MACE-MPA-0 (machine-learned potential) gives CV2 [P-3m1] a min. optical phonon freq. at Γ (imag. as negative) of 193.9 cm⁻¹.
PET-OMAD-S (machine-learned potential) gives delafossite copper indium oxide [R-3m, #166] (+2.25% biaxial strain in the (11-20) plane, other dimensions held) a min. optical phonon freq. at Γ (imag. as negative) of 117.9 cm⁻¹.
rev-vdW-DF2 predicts that h-BN [P63/mmc] has a min. optical phonon freq. at Γ (imag. as negative) of 36.17 cm⁻¹.
DFT (PBEsol) predicts that Al2PAs [P3m1, #156] (+1.2% shear strain between [1-100] and [0001]) has a min. optical phonon freq. at Γ (imag. as negative) of 82.61 cm⁻¹ and an average electronic part of the relative permittivity of 8.960.
rev-vdW-DF2 predicts that Ge3SSe2 [Immm] has a min. optical phonon freq. at Γ (imag. as negative) of -111.6 cm⁻¹.
SevenNet-0 (machine-learned potential) gives InGa2AlS6 [Cm, #8] (remark: doubtful: it relaxed to a cell whose proportions differ from the given one's by over 8%) a min. optical phonon freq. at Γ (imag. as negative) of 34.59 cm⁻¹.
DFT (PBE) gives CdHg2SeTe2 [P3m1, #156] (+3.6% shear strain between [1-100] and [11-20]) a min. optical phonon freq. at Γ (imag. as negative) of 19.84 cm⁻¹.
DFT (PBEsol) gives cubic rubidium sulphide (-3% biaxial strain in the (001) plane) a min. optical phonon freq. at Γ (imag. as negative) of 87.96 cm⁻¹.
DFT (PBEsol) predicts that Al6P5As [P3m1] has a min. optical phonon freq. at Γ (imag. as negative) of 55.05 cm⁻¹ and an average electronic part of the relative permittivity of 8.495.
SevenNet-0+D3(BJ) (machine-learned potential) predicts that K5LiS6 [Amm2, #38] (remark: doubtful: it relaxed to a cell whose proportions differ from the given one's by over 8%) has a min. optical phonon freq. at Γ (imag. as negative) of -27.50 cm⁻¹.
Tersoff (force field) predicts that Si5Ge3 [P-43m, #215] (-0.75% uniaxial strain along [110]) has a min. optical phonon freq. at Γ (imag. as negative) of 177.3 cm⁻¹.
DFT (PBEsol) predicts that Li3W4O12 [Im-3m, #229] has a min. optical phonon freq. at Γ (imag. as negative) of -173.9 cm⁻¹.